Simulation summary

formula & functional & remark & result \\
\hline
trigonal Ge$_2$Sb$_2$Te$_5$(0001) covered by A15 Nb$_3$Au(100), lattice match 2 & r2SCAN+rVV10 with HSE06 band edges & this method failed a lab check: a barrier's change between two metals on one substrate & Schottky barrier height for electrons 0.451 eV; Schottky barrier height for holes -0.119 eV \\
orthorhombic Y$_4$C$_5$(100) on top of cubic LaRu$_2$(100) & r2SCAN+rVV10 & - & ideal work of separation (W$_{sep}$) 2.52 J/m2; shortest interatomic distance across the interface 1.89 Å; contact potential difference V$_{CPD}$ -0.310 eV \\
I-42d SiO2(110) on R-3m CaCN2(01-12) & r2SCAN+rVV10 with HSE06 band edges & - & hole barrier from SiO$_2$ into CaCN$_2$ -2.94 eV; electron barrier from CaCN$_2$ into SiO$_2$ 0.0369 eV \\
orthorhombic Ba2ZnBi2 (010)/orthorhombic Ag2BaSnSe4 (001) & r2SCAN+rVV10 with HSE06 band edges & - & hole barrier from Ba$_2$ZnBi$_2$ into Ag$_2$BaSnSe$_4$ 0.741 eV; electron barrier from Ag$_2$BaSnSe$_4$ into Ba$_2$ZnBi$_2$ -0.0995 eV \\
cubic GaN(110) on top of orthorhombic As$_2$O$_5$(110) & r2SCAN+rVV10 & - & shortest interatomic distance across the interface 1.78 Å \\
tetragonal Hf$_3$Te$_2$(001) on top of rhombohedral LaCuO$_2$(01$\bar{1}$2) & r2SCAN+rVV10 & this method failed a lab check: work of separation & ideal work of separation (W$_{sep}$) 0.422 J/m2 \\
cubic ZnSe(111)B on top of trigonal La$_2$O$_3$(0001), lattice match 2 & r2SCAN+rVV10 & - & ideal work of separation (W$_{sep}$) 0.998 J/m2; shortest interatomic distance across the interface 1.86 Å; interface dipole 0.460 eV \\
cubic SrS(100) on top of pyrite-type RuSe$_2$(100) & r2SCAN+rVV10 & - & ideal work of separation (W$_{sep}$) 0.699 J/m2; shortest interatomic distance across the interface 3.05 Å; interface dipole -1.12 eV \\
Fm-3m MgSe(100) on C2/c ZrMo2O8(001) & r2SCAN+rVV10 with HSE06 band edges & - & hole barrier from MgSe into ZrMo$_2$O$_8$ 3.18 eV; electron barrier from ZrMo$_2$O$_8$ into MgSe 1.38 eV \\
L10 AuAg & DFT-r2SCAN & - & magnetization M 0.00 μB per atom \\
P2/c ScTaO4(010) on P63mc ZnO(10-10) & r2SCAN+rVV10 with HSE06 band edges & - & hole barrier from ScTaO$_4$ into ZnO -1.30 eV; electron barrier from ZnO into ScTaO$_4$ 1.97 eV \\
tetragonal BaCu$_2$O$_2$(001) on top of tetragonal BaTiO$_3$(100) & r2SCAN+rVV10 & - & ideal work of separation (W$_{sep}$) 2.59 J/m2; shortest interatomic distance across the interface 1.87 Å; interface dipole -2.34 eV \\
Cu(001) coating on Mg-ended KMgF$_3$(001) (cubic perovskite structure) & r2SCAN+rVV10 with HSE06 band edges & - & Schottky barrier height for electrons 4.52 eV \\
1L-BiITe/1L-SnS$_2$ & HSE06 with r2SCAN's spin-orbit shift & - & theoretical bandgap of SnS$_2$ 2.46 eV; theoretical bandgap of BiITe 1.17 eV \\
tetragonal Sn(110) on top of cubic HfC(100) & r2SCAN+rVV10 & - & ideal work of separation (W$_{sep}$) 1.48 J/m2; shortest interatomic distance across the interface 2.31 Å; contact potential difference V$_{CPD}$ 0.291 eV \\
Im-3m Ta(110) on Ia-3 In2O3(110) & r2SCAN+rVV10 with HSE06 band edges & this method failed a lab check: a barrier's change between two metals on one substrate & Schottky barrier height for electrons -0.661 eV; Schottky barrier height for holes 3.26 eV \\